Compound  Space group  Method  Result
Ir2SnP  P21/c  r²SCAN  states at the Fermi level per eV per atom of its element (Ir 5d) 0.032; states at the Fermi level per eV per atom of its element (Sn 5s) 0.006; states at the Fermi level per eV per atom of its element (Sn 5p) 0.010; states at the Fermi level per eV per atom of its element (P 3p) 0.019
Ca3Ag4Sn2  C2/m  r²SCAN  states at the Fermi level per eV per atom of its element (Ca 3d) 0.50; states at the Fermi level per eV per atom of its element (Ag 4d) 0.066; states at the Fermi level per eV per atom of its element (Sn 5s) 0.029; states at the Fermi level per eV per atom of its element (Sn 5p) 0.97
tetragonal Y5GeP4  I4/m, tetragonal  r²SCAN  states at the Fermi level per eV per atom of its element (Y 4d) 0.26; states at the Fermi level per eV per atom of its element (Ge 4s) 0.005; states at the Fermi level per eV per atom of its element (Ge 4p) 1.37; states at the Fermi level per eV per atom of its element (P 3p) 0.23
monoclinic Pd8SbTe2  C2/m, monoclinic  r²SCAN  states at the Fermi level per eV per atom of its element (Pd 4d) 0.31; states at the Fermi level per eV per atom of its element (Sb 5s) 0.063; states at the Fermi level per eV per atom of its element (Sb 5p) 0.44; states at the Fermi level per eV per atom of its element (Te 5s) 0.053; states at the Fermi level per eV per atom of its element (Te 5p) 0.55
tetragonal MgIn5Ga  P4/mmm, tetragonal  r²SCAN  states at the Fermi level per eV per atom of its element (In 5s) 0.13; states at the Fermi level per eV per atom of its element (In 5p) 0.32; states at the Fermi level per eV per atom of its element (Ga 4s) 0.12; states at the Fermi level per eV per atom of its element (Ga 4p) 0.26
Ta5NiRu6  Immm  r²SCAN  states at the Fermi level per eV per atom of its element (Ta 5d) 0.48; states at the Fermi level per eV per atom of its element (Ni 3d) 0.52; states at the Fermi level per eV per atom of its element (Ru 4d) 0.44
monoclinic Bi5O2S5  C2/m, monoclinic  r²SCAN  states at the Fermi level per eV per atom of its element (Bi 6s) 0.006; states at the Fermi level per eV per atom of its element (Bi 6p) 0.39; states at the Fermi level per eV per atom of its element (O 2p) 0.044; states at the Fermi level per eV per atom of its element (S 3p) 0.057
monoclinic Y5GeSe5  C2/m, monoclinic  r2SCAN+rVV10  states at the Fermi level per eV per atom of its element (Y 4d) 0.36; states at the Fermi level per eV per atom of its element (Ge 4s) 0.001; states at the Fermi level per eV per atom of its element (Ge 4p) 0.082; states at the Fermi level per eV per atom of its element (Se 4p) 0.035
cubic CuPd5Te8  F-43m, cubic  r2SCAN+rVV10  states at the Fermi level per eV per atom of its element (Cu 3d) 0.21; states at the Fermi level per eV per atom of its element (Pd 4d) 0.43; states at the Fermi level per eV per atom of its element (Te 5s) 0.052; states at the Fermi level per eV per atom of its element (Te 5p) 0.65
orthorhombic La3PtSe2  Immm, orthorhombic  r2SCAN+rVV10  states at the Fermi level per eV per atom of its element (La 5d) 1.18; states at the Fermi level per eV per atom of its element (La 4f) 0.11; states at the Fermi level per eV per atom of its element (Pt 5d) 0.16; states at the Fermi level per eV per atom of its element (Se 4p) 0.077
tetragonal Mg3Rh2Pd  P4/mmm, tetragonal  r²SCAN  states at the Fermi level per eV per atom of its element (Rh 4d) 0.54; states at the Fermi level per eV per atom of its element (Pd 4d) 0.13
monoclinic ScZrMo2C3  Cm, monoclinic  r²SCAN  states at the Fermi level per eV per atom of its element (Sc 3d) 0.34; states at the Fermi level per eV per atom of its element (Zr 4d) 0.44; states at the Fermi level per eV per atom of its element (Mo 4d) 0.57; states at the Fermi level per eV per atom of its element (C 2p) 0.14